Simulation summary

DSH predicts that TiSHBr (R3m, #160) (on the lattice of TiSHCl) has a computed band gap of 2.08 eV. HSE06 hybrid DFT gives NiPt2Ti3Si3 (P3m1, #156) a computed band gap of 1.34 eV. TM gives Ti3MnFe2 (P4/mmm) a computed band gap of 0.00 eV. r2SCAN meta-GGA gives RuCa2O4 (Cmce, #64) a computed band gap of 0.00 eV. HSE06 hybrid DFT predicts that Pb4SSe2Te (R3m, #160) (R3m order with 20% unlike pairs) has a computed band gap of 0.88 eV. HSE06 hybrid DFT predicts that Ni6Ge2Si (P-62m) has a computed band gap of 0.00 eV. SCAN+rVV10 gives GaSeF (C2/m, #12) a computed band gap of 2.42 eV. DFT (PBEsol) gives GaCu4Y5 (P4/mmm, #123) (-2.4% uniaxial strain along [001]) a computed band gap of 0.00 eV.